{"formula": "monoclinic TiCo2NiSi2 (010) surface", "sg": "P21/m", "case": "d_slab = 3.6 Å", "xc": "r²SCAN", "E_surf [J/m²]": 2.31}
{"formula": "D022 niobium trialuminide", "case": "aluminum-site hafnium (site 1 of 2), 1 in every 27 substituted", "xc": "GGA-PBEsol", "ΔE_sub [eV]": 0.86}
{"formula": "monoclinic W3ReS2Se6", "sg": "Pm", "case": "neutral tungsten-site vacancy (site 1 of 3), 24-atom cell, chemical potentials of the pure elements", "xc": "PET-OMAD-S (machine-learned potential)", "remark": "doubtful: it includes the strain energy of another functional's geometry", "E_form [eV]": 4.88}
{"formula": "AuZn2Ga", "sg": "P4/mmm", "xc": "vdW-DF2", "remark": "doubtful: it relaxed to a cell whose proportions differ from the given one's by over 8%; without LO-TO splitting", "ω_max(Γ) [cm⁻¹]": 180}
{"formula": "trigonal RhPd (0001) surface", "sg": "P-3m1", "case": "d_slab = 8.9 Å", "xc": "TM", "remark": "doubtful: it includes the strain energy of another functional's geometry", "E_surf [J/m²]": 1.69}
{"formula": "orthorhombic Mg5Rh2Pt", "sg": "Pbam", "xc": "HSE", "DOS within ~0.4 eV of EF [states/eV per atom]": 0.314}
{"formula": "Ca6Si2O", "sg": "P21/c", "case": "Cd substituting for Ca (site 1 of 3), 1 in 24", "xc": "HSE", "lattice parameter along the a axis [Å]": 6.773, "unit-cell parameter b [Å]": 6.954, "unit-cell edge length c [Å]": 11.79, "average distance from the impurity site to its closest neighbour [Å]": 2.775, "change in average atomic volume [%]": 0.028}
{"formula": "tetragonal BaMg2PtSi", "sg": "I4mm", "case": "neutral silicon interstitial, 25-atom supercell", "xc": "optB88-vdW", "remark": "doubtful: the average over energy may be far from the value at the Fermi level itself, and can even change the other way", "DOS within ~0.4 eV of EF [states/eV per atom]": 0.410}
{"formula": "SrYPt2P2", "sg": "P-3m1", "case": "(11-20) surface, 8.2 Å film", "xc": "PET-OMAD-S (machine-learned potential)", "E_surf [J/m²]": 1.33}
{"formula": "monoclinic Ba2CuSi2O7", "case": "neutral barium-site vacancy, 24-atom cell, chemical potentials of the pure elements", "xc": "optPBE-vdW", "remark": "doubtful: it includes the strain energy of another functional's geometry", "E_form [eV]": 9.02}
{"formula": "monoclinic barium molybdate(VI)", "sg": "P21/m", "xc": "r²SCAN", "directionally averaged hole effective mass (harmonic mean) [mₑ]": 3.165}
{"formula": "Hf2Pt2S3Se5", "sg": "P3m1", "case": "Ta substituting for Hf (site 2 of 2), 1 in 8", "xc": "PET-OMat-S+D3(BJ) (machine-learned potential)", "ΔE_sub [eV]": 1.95}